With TM, we obtain for neutral V<sub>Ir</sub> (site 1 of 3) in potassium iridium oxide (K<sub>3</sub>Ir<sub>2</sub>O<sub>6</sub>) [R-3, #148] (44-atom supercell) a calculated largest energy gap near the Fermi level of 0.350 eV and a calculated E<sub>gap</sub> (HOMO-LUMO) of 0.350 eV.